Simulation summary

With r2SCAN molecular dynamics, we obtain for the recoil ejection of GaCl from the surface of (110)-oriented GaAs with 1.5 × 10¹⁴ chlorine atoms/cm² added to its bare surface (single 5.022 eV recoil event, entire GaCl fragment knocked perpendicularly away from the surface, initially held by 3 Ga–As bonds with its Ga atom 1.79 Å lower than the highest atom, lateral cell area 1.35 nm², 0 K) a GaCl center-of-mass kinetic energy along the surface normal at 292.51 fs of 0.09 eV.